BiLaSb (Cmce) by r²SCAN+rVV10 => mean Bader basin volume (La) 24.1 Å³, mean Bader basin volume (Bi) 34.0 Å³, mean Bader basin volume (Sb) 37.7 Å³
Ba3In3Ga (C2/m) by r2SCAN => mean Bader basin volume (Ba) 33.0 Å³, mean Bader basin volume (In) 42.2 Å³, mean Bader basin volume (Ga) 28.9 Å³